First-principles data

At the r2SCAN+rVV10+SOC level, orthorhombic NiYB₂ in #38 (pressure: 6 GPa) shows a density of states within about 0.2 eV of the Fermi level of 0.586 states/eV per atom and a mean Fermi velocity of 2.814 10⁵ m/s.
According to r2SCAN, La2GaSn2Ge in P-6m2 has a density of states within about 0.2 eV of the Fermi level of 0.534 states/eV per atom, a Drude plasma energy (mean over directions) of 3.832 eV, a Drude plasma energy (in the basal plane) of 4.065 eV, a Drude plasma energy (along c) of 3.317 eV, a resistivity times mean free path, ρλ (mean over directions) of 18.76 10⁻¹⁶ Ω m² and a resistivity times mean free path, ρλ (in the basal plane) of 17.27 10⁻¹⁶ Ω m².